First-principles data

Calculations on trigonal PbCdSnS3 [No. 156] with HSE06 (remark: doubtful: it includes the strain energy of another functional's geometry) yield a formation enthalpy of -0.47 eV/atom.
With r2SCAN+rVV10, we obtain for cubic RuPdAs [No. 216] a formation enthalpy of -0.23 eV/atom.
Calculations on monoclinic ordered Mg0.25Hg0.75S [No. 12] with PBEsol yield a formation enthalpy of -0.40 eV/atom.
Calculations on Y2ScInN4 [C2] with PET-OMat-S (machine-learned potential) yield a formation enthalpy of -1.28 eV/atom.
Calculations on trigonal ordered Rb0.5Na2.5As [No. 156] with BEEF-vdW yield a formation enthalpy of -0.38 eV/atom.
Calculations on PbH3BrClF [Pnma] with PBEsol+D3(BJ) (remark: doubtful: it includes the strain energy of another functional's geometry) yield a formation enthalpy of -0.22 eV/atom.
Calculations on orthorhombic Zr2CdN [No. 63] with HSE06 yield a formation enthalpy of -1.06 eV/atom.
Calculations on MoPbO2 [P3m1] with r2SCAN+rVV10 yield a formation enthalpy of -1.25 eV/atom.
Calculations on tetragonal Ta2WAl [No. 123] with PET-MAD-S 1.6 (machine-learned potential) yield a formation enthalpy of -0.13 eV/atom.
Calculations on AuCu4Ag2In2 [C2/m] with PBEsol yield a formation enthalpy of 0.00 eV/atom.
Calculations on tetragonal ZrTiCoIn [No. 99] with PET-OMat-S (machine-learned potential) yield a formation enthalpy of -0.27 eV/atom.
With MACE-MPA-0 (machine-learned potential), we obtain for rhombohedral TiSn3S8 [No. 166] a formation enthalpy of -0.59 eV/atom.
With PET-OMat-S (machine-learned potential), we obtain for monoclinic Ba2LuInAu2Te6 [No. 12] a formation enthalpy of -0.94 eV/atom.
Calculations on monoclinic Hf2NbVO8F2 [No. 8] with r2SCAN (remark: doubtful: two programs disagree under PBEsol) yield a formation enthalpy of -3.33 eV/atom.
Calculations on tetragonal ordered BeSn0.5Ge0.5Bi2 [No. 82] with PBEsol yield a formation enthalpy of 0.24 eV/atom.
Calculations on tetragonal ordered Cd0.25Hg0.25Zn0.5S [No. 121] with r2SCAN yield a formation enthalpy of -0.72 eV/atom.
Calculations on cubic Co2Si [No. 225] with PBEsol yield a formation enthalpy of -0.24 eV/atom. Experimentally, Co2Si (Co2Si type, orthorhombic, Pnma) has a formation enthalpy of -27.6 kcal/mol.
Calculations on orthorhombic TaTiCo3Al3 [No. 25] with MACE-MPA-0 (machine-learned potential) yield a formation enthalpy of -0.28 eV/atom.
Calculations on tetragonal Hf5Pd2 [No. 139] with r2SCAN yield a formation enthalpy of -0.32 eV/atom.
With r2SCAN, we obtain for RbLiH2Br2Cl2 [P1] a formation enthalpy of -1.27 eV/atom.
With LDA, we obtain for L12-ordered AgCu3 a formation enthalpy of 0.10 eV/atom.
With SevenNet-l3i5 (machine-learned potential), we obtain for tetragonal BaPb3S4 [No. 123] a formation enthalpy of -0.92 eV/atom.
Calculations on tetragonal Ti2RuRhCo2Al2 [No. 115] with TM (remark: doubtful: it includes the strain energy of another functional's geometry) yield a formation enthalpy of -0.76 eV/atom.
Calculations on tetragonal KAg2PS4 [No. 121] with LDA (remark: doubtful: it includes the strain energy of another functional's geometry) yield a formation enthalpy of -0.56 eV/atom.
Calculations on Ti2TaMo5 [P42/mmc] with LDA (remark: doubtful: it includes the strain energy of another functional's geometry) yield a formation enthalpy of -0.12 eV/atom.
Calculations on Zr4TaN4 [I4/m] with SOGGA yield a formation enthalpy of -1.71 eV/atom.
With PET-OMat-S (machine-learned potential), we obtain for hexagonal SeS2 [No. 194] (remark: doubtful: it includes the strain energy of another functional's geometry) a formation enthalpy of 0.61 eV/atom.
Calculations on cubic ZrNbMnFe [No. 216] with PET-OMat-S (machine-learned potential) yield a formation enthalpy of -0.13 eV/atom.
With mBEEF, we obtain for tetragonal TiWGe [No. 129] a formation enthalpy of -0.31 eV/atom.
Calculations on cubic DyAuPd4 [No. 216] with PET-OMat-S (machine-learned potential) yield a formation enthalpy of -0.60 eV/atom.
Calculations on Ba2Zn2AsSbF2 [P4mm] with PBEsol+D3(BJ) (remark: doubtful: it includes the strain energy of another functional's geometry) yield a formation enthalpy of -1.85 eV/atom.
With MS2, we obtain for orthorhombic Cd2HgS3 [No. 44] (remark: doubtful: it includes the strain energy of another functional's geometry) a formation enthalpy of -0.49 eV/atom.